Within PBE0-D3(BJ) on r2SCAN+rVV10 geometries, the reaction P-O + H2O → P-OH + H-O of one molecule with one P-O bond in borophosphosilicate glass with three B and two P to 14 Si (modelled as Si28B6P4O75) (at one 1.56 Å bond picked as typical, with the attacked P bonded to 4 O, and the leaving O to 1 P and 1 Si at an angle of 147° to the bond) (remark: the glass is a bond-switching model; the highest of 2 saddles; the H passes by way of another atom; a higher saddle may lie on the way) is found to have a calculated gap of the cell at Γ (at the transition state) of 7.00 eV. The reaction Si-OH + HCl → Si-Cl + H2O of one molecule with one Si-OH bond in SiO2 (amorphous, Si:OH = 6:1, model formula Si36O75H6) (at one typical 1.62 Å bond of the attacked SiO4 unit, leaving O attached to 1 H and 1 Si, its other bond at 115° to this one) was studied in PBE0-D3(BJ) on r2SCAN+rVV10 geometries (remark: the glass is a bond-switching model; leaves out any barrier to the bond's final parting), where its calculated gap of the cell at Γ (at the transition state) equals 6.69 eV. Within PBE0-D3(BJ) on r2SCAN+rVV10 geometries, the reaction P-O + HF → P-F + H-O of one molecule with one P-O bond in P2O5-SiO2 glass with an atomic ratio Si:P of 8:1 (model composition Si32P4O74) (at one 1.58 Å bond chosen for a low-energy saddle point, where the P under attack has 4 O neighbours and the leaving O has 1 P and 1 Si, its other bond lying at 137° to this one) (remark: the glass is a bond-switching model; the highest of 2 saddles; the H passes by way of another atom; a higher saddle may lie on the way) is found to have a calculated gap of the cell at Γ (at the transition state) of 7.41 eV. Within PBE0-D3(BJ) on r2SCAN+rVV10 geometries, the reaction Ta-O + NH3 → Ta-NH2 + H-O of one molecule with one Ta-O bond in amorphous Ta2O5 (at one 2.04 Å bond picked for a low transition state, with the attacked Ta bonded to 6 O, and the leaving O to 2 Ta at an angle of 110° to the bond) (remark: a learned potential made the glass) is found to have a calculated gap of the cell at Γ (before the molecule comes) of 5.52 eV and a calculated gap of the cell at Γ (with the molecule beside it, before it reacts) of 5.46 eV. The reaction Si-N + HCl → Si-Cl + H-N of one molecule with one Si-N bond in amorphous SiOCN containing 11 atomic percent hydrogen (modeled as Si40O40N18C10H14) (cleavage of one 1.72 Å bond selected for a low-lying TS, attacked Si coordinated to 1 O and 3 N, departing N to 1 H and 2 Si at 116° and 116° relative to the cleaved bond) was studied in PBE0-D3(BJ) on r2SCAN+rVV10 geometries (remark: the glass is a bond-switching model; the highest of 2 saddles; the attacked bond doesn't fully break), where its calculated gap of the cell at Γ (at the transition state) equals 6.03 eV. The reaction B-N + H2O → B-OH + H-N of one molecule with one B-N bond in amorphous SiBCN containing 8 atomic percent hydrogen (modeled as Si28B24N54C8H10) (one representative bond, d(B–N) = 1.43 Å, forming ∠B–N–B = 111° and 123°, attacked B bound to 3 N, leaving N to 3 B) was studied in PBE0-D3(BJ) on r2SCAN+rVV10 geometries (remark: the glass is a bond-switching model; this glass's gap and easiest reactions may be those of defects), where its calculated gap of the cell at Γ (before the molecule comes) equals 4.09 eV and its calculated gap of the cell at Γ (with the molecule beside it, before it reacts) equals 4.09 eV. Within PBE0-D3(BJ) on r2SCAN+rVV10 geometries, the reaction La-O + H2O → La-OH + H-O of one molecule with one La-O bond in La2Si2O7 in non-crystalline form (one representative site: d(La–O) = 2.64 Å, attacked La neighbors 8 O, leaving O neighbors 1 Si + 3 La, ∠La–O–X = 94°, 98°, 113° from this bond) (remark: a learned potential made the glass; the attacked bond doesn't fully break; a higher saddle may lie on the way) is found to have a calculated gap of the cell at Γ (at the transition state) of 7.05 eV. Within PBE0-D3(BJ) on r2SCAN+rVV10 geometries, the reaction Si-H + HF → Si-F + H2 of one molecule with one Si-H bond in Si-rich hydrogenated amorphous silicon nitride (a-SiN:H, 13 at.% H, Si52N56H16 supercell) (attack at Si bearing 1 H and 3 N, leaving H attached to 1 Si, at one 1.49 Å bond selected for a low-energy product) (remark: the glass is a bond-switching model) is found to have a calculated gap of the cell at Γ (before the molecule comes) of 3.99 eV, a calculated gap of the cell at Γ (with the molecule beside it, before it reacts) of 4.11 eV, a calculated gap of the cell at Γ (at the transition state) of 3.99 eV and a calculated gap of the cell at Γ (in the product) of 3.98 eV. Within PBE0-D3(BJ) on r2SCAN+rVV10 geometries, the reaction Si-O + NH3 → Si-NH2 + H-O of one molecule with one Si-O bond in Si30C10O55H30 supercell representing OSG (SiCOH) with 1 terminal methyl per 3 Si (one typical bond, r = 1.62 Å, θ(Si–O–Si) = 137°, nearest neighbors of attacked Si: 4 O, of leaving O: 2 Si) (remark: the glass is a bond-switching model) is found to have a calculated gap of the cell at Γ (before the molecule comes) of 7.95 eV, a calculated gap of the cell at Γ (with the molecule beside it, before it reacts) of 6.62 eV, a calculated gap of the cell at Γ (at the transition state) of 7.30 eV and a calculated gap of the cell at Γ (in the product) of 7.17 eV. The reaction Zr-O + H2 → Zr-H + H-O of one molecule with one Zr-O bond in ZrO2 in non-crystalline form (local geometry of one site selected for a low transition state: Zr–O 2.01 Å, Zr–O–Zr 150°, 7 O nearest neighbours at the attacked Zr, 2 Zr at the leaving O) was studied in PBE0-D3(BJ) on r2SCAN+rVV10 geometries (remark: a learned potential made the glass; the attacked bond doesn't fully break), where its calculated gap of the cell at Γ (at the transition state) equals 5.43 eV and its calculated gap of the cell at Γ (in the product) equals 5.22 eV. The reaction Si-O + CH3OH → Si-OCH3 + H-O of one molecule with one Si-O bond in amorphous carbon-doped silicon oxide (SiCOH) with a methyl/Si molar ratio of two thirds (represented by Si27C18O45H54) (attack at Si 4-fold coordinated by O, leaving O 2-fold coordinated by Si with a 126° bond angle, one 1.63 Å bond chosen for low TS and product energies) was studied in PBE0-D3(BJ) on r2SCAN+rVV10 geometries (remark: the glass is a bond-switching model), where its calculated gap of the cell at Γ (before the molecule comes) equals 7.88 eV, its calculated gap of the cell at Γ (with the molecule beside it, before it reacts) equals 7.16 eV, its calculated gap of the cell at Γ (at the transition state) equals 7.90 eV and its calculated gap of the cell at Γ (in the product) equals 7.90 eV. The reaction Hf-O + HBr → Hf-Br + H-O of one molecule with one Hf-O bond in HfO2 in non-crystalline form (for cleavage of one 2.08 Å bond chosen for its low final-state energy, with attack on Hf bound to 6 O and the leaving O bridging 3 Hf at 111° and 139° to the cleaved bond) was studied in PBE0-D3(BJ) on r2SCAN+rVV10 geometries (remark: a learned potential made the glass; the molecule falls apart with no barrier), where its calculated gap of the cell at Γ (in the product) equals 6.25 eV. Within PBE0-D3(BJ) on r2SCAN+rVV10 geometries, the reaction Si-CH3 + CH3OH → Si-OCH3 + CH4 of one molecule with one Si-CH3 bond in non-crystalline SiCN hydrogenated to 39 at.% H (cell formula Si36N22C28H54) (one bond selected for low E_TS, r = 1.86 Å, θ(Si–C–X) = 110°/111°/112°, nearest neighbors of attacked Si: 2 N and 2 C, of leaving C: 3 H and 1 Si) (remark: the glass is a bond-switching model) is found to have a calculated gap of the cell at Γ (before the molecule comes) of 5.39 eV, a calculated gap of the cell at Γ (with the molecule beside it, before it reacts) of 5.47 eV, a calculated gap of the cell at Γ (at the transition state) of 5.37 eV and a calculated gap of the cell at Γ (in the product) of 5.41 eV. Within PBE0-D3(BJ) on r2SCAN+rVV10 geometries, the reaction Si-O + H2O → Si-OH + H-O of one molecule with one Si-O bond in OSG (SiCOH) with a Si-CH2-Si to Si-O-Si ratio of 1:3 (Si32C16O48H32 cell) (for one 1.62 Å Si–O bond selected for low product energy, attacked Si coordinated by 4 O, leaving O by 2 Si, Si–O–Si angle 162°) (remark: the glass is a bond-switching model) is found to have a calculated gap of the cell at Γ (before the molecule comes) of 7.01 eV, a calculated gap of the cell at Γ (with the molecule beside it, before it reacts) of 7.02 eV, a calculated gap of the cell at Γ (at the transition state) of 7.00 eV and a calculated gap of the cell at Γ (in the product) of 7.02 eV. The reaction Al-N + HCl → Al-Cl + H-N of one molecule with one Al-N bond in AlN in non-crystalline form (at one 1.86 Å bond picked for a low transition state and for a low product, with the attacked Al bonded to 4 N, and the leaving N to 4 Al at angles of 86°, 107° and 162° to the bond) was studied in r2SCAN+rVV10 (remark: a learned potential made the glass), where its calculated gap of the cell at Γ (before the molecule comes) equals 2.69 eV. Within PBE0-D3(BJ) on r2SCAN+rVV10 geometries, the reaction Si-Si + H2 → Si-H + H-Si of one molecule with one Si-Si bond in hydrogenated amorphous SiC with 42 atomic percent hydrogen (simulated as Si40C44H60) (cleaving one typical 2.41 Å bond, attacked Si center with 3 C and 1 Si ligands, leaving Si with 3 C and 1 Si, angles to the bond at the leaving atom 100°, 104° and 118°) (remark: the glass is a bond-switching model; the molecule is no longer intact at the start) is found to have a calculated gap of the cell at Γ (with the molecule beside it, before it reacts) of 4.52 eV. Within PBE0-D3(BJ) on r2SCAN+rVV10 geometries, the reaction La-O + HF → La-F + H-O of one molecule with one La-O bond in amorphous LaAlO3 (at one 2.79 Å bond picked for a low transition state, with the attacked La bonded to 6 O, and the leaving O to 4 La at angles of 87°, 127° and 130° to the bond) (remark: a learned potential made the glass; the molecule falls apart with no barrier; the attacked bond doesn't fully break) is found to have a calculated gap of the cell at Γ (in the product) of 6.14 eV. Within PBE0-D3(BJ) on r2SCAN+rVV10 geometries, the reaction Si-O + NH3 → Si-NH2 + H-O of one molecule with one Si-O bond in amorphous SiO2 of ordinary density, built by bond switching (at one 1.64 Å bond picked for a low product, with the attacked Si bonded to 4 O, and the leaving O to 2 Si at an angle of 143° to the bond) (remark: the glass is a bond-switching model) is found to have a calculated gap of the cell at Γ (before the molecule comes) of 8.31 eV, a calculated gap of the cell at Γ (with the molecule beside it, before it reacts) of 6.39 eV, a calculated gap of the cell at Γ (at the transition state) of 6.92 eV and a calculated gap of the cell at Γ (in the product) of 7.41 eV. The reaction Si-N + H2O → Si-OH + H-N of one molecule with one Si-N bond in Hf2Si2O5N2 in non-crystalline form (at one 1.78 Å bond picked for a low transition state and for a low product, with the attacked Si bonded to 3 O and 1 N, and the leaving N to 3 Si at angles of 116° and 120° to the bond) was studied in PBE0-D3(BJ) on r2SCAN+rVV10 geometries (remark: a learned potential made the glass), where its calculated gap of the cell at Γ (before the molecule comes) equals 4.96 eV, its calculated gap of the cell at Γ (with the molecule beside it, before it reacts) equals 5.00 eV, its calculated gap of the cell at Γ (at the transition state) equals 4.98 eV and its calculated gap of the cell at Γ (in the product) equals 4.93 eV. Within PBE0-D3(BJ) on r2SCAN+rVV10 geometries, the reaction Si-N + HCl → Si-Cl + H-N of one molecule with one Si-N bond in amorphous Si3N4 (at one 1.68 Å bond picked as typical, with the attacked Si bonded to 4 N, and the leaving N to 3 Si at angles of 126° and 137° to the bond) (remark: a learned potential made the glass; the molecule splits at another bond first; the attacked bond doesn't fully break) is found to have a calculated gap of the cell at Γ (in the product) of 5.09 eV. Within r2SCAN+rVV10, the reaction Si-O + H2O → Si-OH + H-O of one molecule with one Si-O bond in Si4O5N2 in non-crystalline form (one typical bond, r = 1.62 Å, θ(Si–O–Si) = 128°, nearest neighbors of attacked Si: 4 O, of leaving O: 2 Si) (remark: a learned potential made the glass; the highest of 2 saddles) is found to have a calculated gap of the cell at Γ (at the transition state) of 4.29 eV. The reaction Al-O + H2O → Al-OH + H-O of one molecule with one Al-O bond in Al2SiO5 in non-crystalline form (at one representative 1.87 Å Al–O bond, attacked Al coordinated by 5 O, leaving O by 4 Al at 84°, 123° and 138° to that bond) was studied in PBE0-D3(BJ) on r2SCAN+rVV10 geometries (remark: a learned potential made the glass; the highest of 2 saddles), where its calculated gap of the cell at Γ (at the transition state) equals 6.54 eV. Within PBE0-D3(BJ) on r2SCAN+rVV10 geometries, the reaction Ca-O + H2O → Ca-OH + H-O of one molecule with one Ca-O bond in CaMgSi2O6 in non-crystalline form (at one 2.24 Å bond picked for a low transition state, with the attacked Ca bonded to 5 O, and the leaving O to 1 Si, 1 Mg and 1 Ca at angles of 99° and 107° to the bond) (remark: a learned potential made the glass; the attacked bond doesn't fully break) is found to have a calculated gap of the cell at Γ (at the transition state) of 6.70 eV and a calculated gap of the cell at Γ (in the product) of 6.66 eV. Within PBE0-D3(BJ) on r2SCAN+rVV10 geometries, the reaction Ti-O + NH3 → Ti-NH2 + H-O of one molecule with one Ti-O bond in TiO2 in non-crystalline form (one scissile bond of 1.92 Å selected for a low-lying transition state, with 5 O around the target Ti and 3 Ti around the leaving O, whose other bonds are at 105° and 114° to it) (remark: a learned potential made the glass; the attacked bond doesn't fully break) is found to have a calculated gap of the cell at Γ (at the transition state) of 4.34 eV and a calculated gap of the cell at Γ (in the product) of 4.43 eV. The reaction Hf-O + NH3 → Hf-NH2 + H-O of one molecule with one Hf-O bond in amorphous HfSiO4 (at one 1.97 Å bond picked for a low transition state and for a low product, with the attacked Hf bonded to 6 O, and the leaving O to 2 Hf at an angle of 107° to the bond) was studied in r2SCAN+rVV10 (remark: a learned potential made the glass), where its calculated gap of the cell at Γ (before the molecule comes) equals 4.79 eV and its calculated gap of the cell at Γ (with the molecule beside it, before it reacts) equals 4.91 eV. Within PBE0-D3(BJ) on r2SCAN+rVV10 geometries, the reaction Ga-O + H2 → Ga-H + H-O of one molecule with one Ga-O bond in InGaZnO4 in non-crystalline form (at one 2.13 Å bond picked for a low transition state, with the attacked Ga bonded to 5 O, and the leaving O to 2 Zn, 1 In and 1 Ga at angles of 93°, 121° and 129° to the bond) (remark: a learned potential made the glass) is found to have a calculated gap of the cell at Γ (before the molecule comes) of 3.42 eV and a calculated gap of the cell at Γ (with the molecule beside it, before it reacts) of 3.53 eV. Within PBE0-D3(BJ) on r2SCAN+rVV10 geometries, the reaction Si-O + HCl → Si-Cl + H-O of one molecule with one Si-O bond in fluorosilicate glass (SiOF) with 7% F (modelled as Si36F8O68) (at one 1.59 Å bond picked as typical, with the attacked Si bonded to 1 F and 3 O, and the leaving O to 2 Si at an angle of 153° to the bond) (remark: the glass is a bond-switching model) is found to have a calculated gap of the cell at Γ (before the molecule comes) of 8.41 eV and a calculated gap of the cell at Γ (with the molecule beside it, before it reacts) of 7.79 eV. Within PBE0-D3(BJ) on r2SCAN+rVV10 geometries, the reaction Al-O + HF → Al-F + H-O of one molecule with one Al-O bond in amorphous HfAl2O5 (at one 1.84 Å bond picked as typical, with the attacked Al bonded to 6 O, and the leaving O to 3 Al at angles of 98° and 105° to the bond) (remark: a learned potential made the glass) is found to have a calculated gap of the cell at Γ (before the molecule comes) of 6.57 eV. Within PBE0-D3(BJ) on r2SCAN+rVV10 geometries, the reaction Si-N + H2 → Si-H + H-N of one molecule with one Si-N bond in amorphous Si44N62H26 (a model of SiN:H at 20 at.% H concentration) (one scissile bond of 1.75 Å selected for a low-lying transition state, with 4 N around the target Si and 3 Si around the leaving N, whose other bonds are at 116° and 133° to it) (remark: the glass is a bond-switching model) is found to have a calculated gap of the cell at Γ (before the molecule comes) of 5.71 eV and a calculated gap of the cell at Γ (with the molecule beside it, before it reacts) of 5.71 eV. Within PBE0-D3(BJ) on r2SCAN+rVV10 geometries, the reaction Mg-O + HF → Mg-F + H-O of one molecule with one Mg-O bond in MgSiO3 in non-crystalline form (one typical reaction site, bond length 2.03 Å, first shell of the attacked Mg: 5 O, of the leaving O: 1 Si and 2 Mg at 121° and 124° to the bond) (remark: a learned potential made the glass; the molecule falls apart with no barrier; the attacked bond doesn't fully break) is found to have a calculated gap of the cell at Γ (in the product) of 6.33 eV. Within r2SCAN+rVV10, the reaction Al-O + NH3 → Al-NH2 + H-O of one molecule with one Al-O bond in amorphous Zr2Al2O7 (at one 1.85 Å bond picked as typical, with the attacked Al bonded to 6 O, and the leaving O to 2 Al and 1 Zr at angles of 111° and 114° to the bond) (remark: a learned potential made the glass) is found to have a calculated gap of the cell at Γ (before the molecule comes) of 4.29 eV and a calculated gap of the cell at Γ (with the molecule beside it, before it reacts) of 4.13 eV. Within PBE0-D3(BJ) on r2SCAN+rVV10 geometries, the reaction Si-CH3 + H2 → Si-H + CH4 of one molecule with one Si-CH3 bond in Si22C22O33H66 supercell representing low-k OSG (SiCOH) with one terminal methyl per Si (one representative site, d(Si–C) = 1.84 Å, attacked Si bound to 3 O + 1 C, leaving C to 3 H + 1 Si, ∠Si–C–X = 110°, 111°, 113°) (remark: the glass is a bond-switching model) is found to have a calculated gap of the cell at Γ (before the molecule comes) of 7.65 eV, a calculated gap of the cell at Γ (with the molecule beside it, before it reacts) of 7.73 eV, a calculated gap of the cell at Γ (at the transition state) of 6.37 eV and a calculated gap of the cell at Γ (in the product) of 7.68 eV.